DFT results

formula, space group, functional, result
TiVCrMn, P4mm, r2SCAN + SOC, orbital moment of Cr for c-axis magnetisation -0.009 Bohr magnetons; orbital moment of Mn for c-axis magnetisation 0.010 Bohr magnetons
Hf4VIr3, I4/mmm, r2SCAN + SOC, orbital moment of Hf for c-axis magnetisation -0.016 Bohr magnetons; orbital moment of V for c-axis magnetisation -0.054 Bohr magnetons; orbital magnetic moment of hafnium with spins along the a axis -0.012 Bohr magnetons; orbital magnetic moment of vanadium with spins along the a axis -0.036 Bohr magnetons